Simulation summary

According to PET-OMat-S (machine-learned potential), SrVPb2 (space group I4/mmm) has a volume of 30.2 Å³/atom.
At the PET-OMAD-S (machine-learned potential) level, Sc3Ga2N5 (space group I4/mmm) (on the lattice of Sc3In2N5) (remark: without LO-TO splitting) shows a maximum zone-center phonon frequency (no LO-TO splitting) of 586 cm^-1.
At the RPBE level, Sb2O5 (space group I4/mmm) (on the lattice of Ta2O5) shows an electronic density of states near the Fermi level (within about 0.2 eV) of 0.223 states/eV per atom.
According to PBE, tetragonal sodium mercury oxide (Na₂HgO₂) (space group I4/mmm, #139) ((001)-plane biaxial strain: +2.4%) has an average electron effective mass of 0.56 m₀.